First-principles data

At the WC level, cubic Fe1 Ta1 [Pm-3m] shows a DOS within ~0.4 eV of E_F of 0.818 states/eV per atom, a spin polarisation of the electronic states near the Fermi level of 57.41 % and a maximum site-projected spin moment of 1.064 μB.

According to GGA-PBE, triclinic Al6 Mo1 Ti1 [P-1] has a DOS within ~0.4 eV of E_F of 0.325 states/eV per atom.

According to GGA-PBE, Pt-site Ag in trigonal Al3 Cu1 Pt1 [P3m1] (biaxial ε_∥ = +2% on (0001), doping level 1/9) (remark: doubtful) has a DOS within ~0.4 eV of E_F of 0.256 states/eV per atom.

According to r²SCAN, hexagonal close-packed Ti has a DOS within ~0.4 eV of E_F of 1.069 states/eV per atom.

At the r2SCAN+rVV10 level, a neutral N interstitial in bcc Mo (cell size N_atoms = 32) shows a DOS within ~0.4 eV of E_F of 0.645 states/eV per atom.

At the GGA-PBEsol level, orthorhombic NiGe(010) (thickness t = 6.9 Å) shows a DOS within ~0.4 eV of E_F of 0.502 states/eV per atom.

At the GGA-PBEsol level, body-centered cubic Nb (remark: doubtful) shows a DOS within ~0.4 eV of E_F of 1.389 states/eV per atom.

According to r²SCAN, Zr-site Nb in rock-salt ZrN (site fraction 1/16) (remark: doubtful) has a DOS within ~0.4 eV of E_F of 0.308 states/eV per atom.